dissociative electron attachment to gas-phase RuH yielding H⁻ and Ru was studied in CCSD(T)//ωB97X-D3(BJ) (remark: not checked against measurements; an atom's spin-orbit lowering may be too small), where its thermochemical reaction threshold ΔE(0 K) equals 1.91 eV.
Within CCSD(T)//ωB97X-D3(BJ), H⁺ fragment ion production via e⁻ + BH$_{2}$I → BHI + H⁺ + 2e⁻ in the gas phase (remark: not checked against measurements) is found to have a thermochemical reaction threshold ΔE(0 K) of 17.99 eV.